{"formula": "Ti2MoRh", "sg": "Fm-3m", "xc": "MS-PBEl", "electronic DOS in a window of about ±0.4 eV centered on the Fermi energy [states/eV per atom]": 0.804}
{"formula": "LaYSc6", "sg": "P-6m2", "case": "substitutional Zr on the Sc site (site 2 of 2), 5.56% Zr substitution", "xc": "PBEsol", "electronic DOS in a window of about ±0.4 eV centered on the Fermi energy [states/eV per atom]": 1.619}
{"formula": "CsCl-type TiRu", "case": "substitutional Rh on the Ru site, 1 in every 16 substituted", "xc": "r2SCAN+SOC", "electronic DOS in a window of about ±0.4 eV centered on the Fermi energy [states/eV per atom]": 0.328}
{"formula": "Nb", "sg": "Im-3m", "case": "Pt substitutional, 1 in every 32 substituted", "xc": "HSE06", "electronic DOS in a window of about ±0.4 eV centered on the Fermi energy [states/eV per atom]": 1.061}
{"formula": "Ti5Al11", "sg": "Pmm2", "case": "substitutional Zn on the Al site (site 2 of 11), 9.09% Zn substitution", "xc": "r2SCAN", "electronic DOS in a window of about ±0.4 eV centered on the Fermi energy [states/eV per atom]": 0.703}
{"formula": "ZrNiGa", "sg": "P-62m", "case": "substitutional Hf on the Zr site, 1 in every 9 substituted", "xc": "HISS", "electronic DOS in a window of about ±0.4 eV centered on the Fermi energy [states/eV per atom]": 0.278}
{"formula": "La2Pd6Zn", "sg": "P-3m1", "case": "neutral B interstitial, 27-atom cell", "xc": "SOGGA11", "electronic DOS in a window of about ±0.4 eV centered on the Fermi energy [states/eV per atom]": 0.328}
{"formula": "Mo2NiPd11Zn2", "sg": "I4/mmm", "xc": "r2SCAN", "electronic DOS in a window of about ±0.4 eV centered on the Fermi energy [states/eV per atom]": 0.580, "alloy formation enthalpy from the P4/mmm parent compounds MoPd6Zn and MoNi6Zn [meV atom⁻¹]": -1.914}
{"formula": "RuIrO4", "sg": "Cmmm", "xc": "vdW-DF-cx", "electronic DOS in a window of about ±0.4 eV centered on the Fermi energy [states/eV per atom]": 0.504}
{"formula": "MnFe6Co", "sg": "I4/mmm", "case": "substitutional Ru on the Fe site (next to 8 Fe), 1 in every 24 substituted", "xc": "GAM", "electronic DOS in a window of about ±0.4 eV centered on the Fermi energy [states/eV per atom]": 0.883, "spin polarization around the Fermi energy [%]": -34.42, "total magnetic moment per cell [Bohr magnetons]": 80.66, "highest spin moment of any atom [Bohr magnetons]": 2.930}
{"formula": "SrAg3Ga2", "sg": "C2/m", "xc": "PBEsol", "electronic DOS in a window of about ±0.4 eV centered on the Fermi energy [states/eV per atom]": 0.442}
{"formula": "HfSnS3Te", "sg": "Cm", "case": "neutral Sn-on-S antisite defect (site 2 of 6), 24-atom supercell", "xc": "r2SCAN", "remark": "doubtful: the average over energy may be far from the value at the Fermi level itself, and can even change the other way", "electronic DOS in a window of about ±0.4 eV centered on the Fermi energy [states/eV per atom]": 0.141}
{"formula": "MgTi2Co3", "sg": "P4/mmm", "xc": "r2SCAN", "electronic DOS in a window of about ±0.4 eV centered on the Fermi energy [states/eV per atom]": 0.442, "spin polarization around the Fermi energy [%]": 34.18, "highest spin moment of any atom [Bohr magnetons]": 1.187}
{"formula": "TaNb3As2P2", "sg": "C2", "case": "neutral As vacancy (site 1 of 2), 32-atom supercell", "xc": "PBEsol", "electronic DOS in a window of about ±0.4 eV centered on the Fermi energy [states/eV per atom]": 0.382}
{"formula": "Ti5Ta", "sg": "P-62m", "xc": "HSE06", "electronic DOS in a window of about ±0.4 eV centered on the Fermi energy [states/eV per atom]": 0.967}
{"formula": "Zr2NiAsP", "sg": "P63/mmc", "case": "neutral P-on-As antisite defect, 30-atom supercell", "xc": "HSE06", "electronic DOS in a window of about ±0.4 eV centered on the Fermi energy [states/eV per atom]": 0.192}
{"formula": "Mn2Al5", "sg": "R-3m", "case": "neutral Mn vacancy, 28-atom supercell", "xc": "PBEsol", "electronic DOS in a window of about ±0.4 eV centered on the Fermi energy [states/eV per atom]": 0.464}
{"formula": "Cu3AlTe4", "sg": "P-43m", "case": "Sn substituting for Al, 1 in 4", "xc": "r2SCAN+rVV10", "electronic DOS in a window of about ±0.4 eV centered on the Fermi energy [states/eV per atom]": 0.448}
{"formula": "SrNiAl2", "sg": "R3m", "case": "Ag substituting for Ni, 25% Ag", "xc": "r2SCAN", "electronic DOS in a window of about ±0.4 eV centered on the Fermi energy [states/eV per atom]": 0.528}
{"formula": "Sc3Cu3SiGe2", "sg": "P31m", "xc": "vdW-DF-C09", "electronic DOS in a window of about ±0.4 eV centered on the Fermi energy [states/eV per atom]": 0.237}
{"formula": "Ca3Pt2Ga9", "sg": "C2/m", "case": "substitutional Mg on the Ca site (16-fold site), 1 in every 6 substituted", "xc": "vdW-DF-C09", "electronic DOS in a window of about ±0.4 eV centered on the Fermi energy [states/eV per atom]": 0.309}
{"formula": "BaNiCu2", "sg": "R-3m", "case": "substitutional Pd on the Cu site, 1 in every 16 substituted", "xc": "PBEsol", "electronic DOS in a window of about ±0.4 eV centered on the Fermi energy [states/eV per atom]": 0.616}
{"formula": "NaCl-type ScSe", "case": "substitutional C on the Se site, 1 in every 16 substituted", "xc": "SOGGA11", "electronic DOS in a window of about ±0.4 eV centered on the Fermi energy [states/eV per atom]": 0.598}
{"formula": "Ti6Ga2C", "sg": "P-62m", "case": "substitutional Nb on the Ti site (14-fold site), 1 in every 18 substituted", "xc": "r2SCAN", "electronic DOS in a window of about ±0.4 eV centered on the Fermi energy [states/eV per atom]": 0.733}
{"formula": "La4Ir3Cu", "sg": "Pmm2", "case": "neutral Ir vacancy (site 1 of 3), 32-atom supercell", "xc": "HSE06", "electronic DOS in a window of about ±0.4 eV centered on the Fermi energy [states/eV per atom]": 0.524}
{"formula": "Ni2Si3", "sg": "P63/mmc", "xc": "vdW-DF2", "electronic DOS in a window of about ±0.4 eV centered on the Fermi energy [states/eV per atom]": 0.273}
{"formula": "Sn3Ge11", "sg": "R3m", "case": "neutral Ge vacancy (site 7 of 11), 42-atom supercell", "xc": "r2SCAN", "electronic DOS in a window of about ±0.4 eV centered on the Fermi energy [states/eV per atom]": 0.171}
{"formula": "Cr6InSi", "sg": "Pm-3", "case": "neutral Si-on-In antisite defect, 32-atom supercell", "xc": "SCAN", "electronic DOS in a window of about ±0.4 eV centered on the Fermi energy [states/eV per atom]": 0.702}
{"formula": "Mg6LaIn2", "sg": "P4/mmm", "xc": "HSE06", "electronic DOS in a window of about ±0.4 eV centered on the Fermi energy [states/eV per atom]": 0.315}
{"formula": "V3W", "sg": "Fm-3m", "case": "neutral vanadium vacancy (next to 4 V and 4 W), 32-atom supercell", "xc": "SG4", "electronic DOS in a window of about ±0.4 eV centered on the Fermi energy [states/eV per atom]": 1.296}
{"formula": "MoAl4", "sg": "Cm", "case": "substitutional Pt on the Al site (site 4 of 7), 1 in every 24 substituted", "xc": "HSE06", "electronic DOS in a window of about ±0.4 eV centered on the Fermi energy [states/eV per atom]": 0.274}
{"formula": "BaAg2BSe4", "sg": "I-42m", "xc": "r2SCAN+rVV10", "electronic DOS in a window of about ±0.4 eV centered on the Fermi energy [states/eV per atom]": 0.328}